Calculated properties

Calculations on triclinic Ag2B2TeSe3 [#1] with PBEsol yield a directional harmonic mean hole mass ⟨1/mh*⟩⁻¹ of 0.280 m_e and a median of the energy distribution of optical transitions of 4.195 eV. With r2SCAN, we obtain for rhombohedral SnGe3S2Se2 [#160] (remark: doubtful: the gap is so narrow that the bands may be inverted) a directional harmonic mean hole mass ⟨1/mh*⟩⁻¹ of 0.338 m_e. Calculations on orthorhombic Zr4TiSn3O16 [#25] with PBEsol yield a directional harmonic mean hole mass ⟨1/mh*⟩⁻¹ of 2.078 m_e and a largest normal-mode wavenumber at the simulation cell's Brillouin-zone center of 788.0 1/cm. With PBEsol, we obtain for rhombohedral CsSrCaO6I [#146] (remark: doubtful: two programs disagree under PBEsol) a directional harmonic mean hole mass ⟨1/mh*⟩⁻¹ of 3.452 m_e. With mTASK, we obtain for monoclinic RbBr2Cl [#8] (remark: doubtful) a directional harmonic mean hole mass ⟨1/mh*⟩⁻¹ of 2.510 m_e. With AK13, we obtain for monoclinic In2AlGaSe3Te [#6] a directional harmonic mean hole mass ⟨1/mh*⟩⁻¹ of 0.547 m_e. Calculations on monoclinic BaSr5S2Te2Se2 [#6] with PBEsol yield a directional harmonic mean hole mass ⟨1/mh*⟩⁻¹ of 0.408 m_e, a G_Hill of 26.09 GPa, a Hill-averaged Young's modulus of 65.04 GPa, a largest normal-mode wavenumber at the simulation cell's Brillouin-zone center of 221.1 1/cm, a mixing energy relative to Ba3STeSe and Sr3STeSe in the P2/m structure of 10.26 meV per atom and a Hill-averaged Poisson ratio of 0.246. Calculations on monoclinic Ba2ZnO3 [#15] with PBEsol (remark: doubtful) yield a directional harmonic mean hole mass ⟨1/mh*⟩⁻¹ of 2.000 m_e. With rev-vdW-DF2, we obtain for triclinic AuN2Te [#2] (remark: doubtful) a directional harmonic mean hole mass ⟨1/mh*⟩⁻¹ of 2.018 m_e. With vdW-DF2, we obtain for orthorhombic NaMg2AlSe2S2 [#42] (remark: doubtful: it relaxed to a cell whose proportions differ from the given one's by over 8%) a directional harmonic mean hole mass ⟨1/mh*⟩⁻¹ of 1.828 m_e, a G_Hill of 16.90 GPa, a Hill-averaged Young's modulus of 44.81 GPa, a largest normal-mode wavenumber at the simulation cell's Brillouin-zone center of 390.3 1/cm, a mixing energy relative to NaMg2AlS4 and NaMg2AlSe4 in the I-42m structure of 7.493 meV per atom and a Hill-averaged Poisson ratio of 0.326. With r2SCAN, we obtain for orthorhombic Fr2MgSeS [#46] a directional harmonic mean hole mass ⟨1/mh*⟩⁻¹ of 1.429 m_e and a mixing energy relative to Fr2MgS2 and Fr2MgSe2 in the Ibam structure of 3.319 meV per atom. Calculations on orthorhombic Sr4BiSbO [#63] with PBEsol+D3(BJ) yield a directional harmonic mean hole mass ⟨1/mh*⟩⁻¹ of 0.209 m_e. Calculations on rhombohedral MgBiO3 [#148] with r2SCAN+D3(BJ)-ATM yield a directional harmonic mean hole mass ⟨1/mh*⟩⁻¹ of 1.708 m_e. Calculations on rhombohedral tungsten trioxide [#167] with r2SCAN (remark: doubtful) yield a directional harmonic mean hole mass ⟨1/mh*⟩⁻¹ of 3.719 m_e. With r2SCAN, we obtain for trigonal Hf2CN4 [#164] a directional harmonic mean hole mass ⟨1/mh*⟩⁻¹ of 1.383 m_e. With LDA, we obtain for C8N4H24BrCl [P21] (remark: doubtful) a directional harmonic mean hole mass ⟨1/mh*⟩⁻¹ of 3.835 m_e.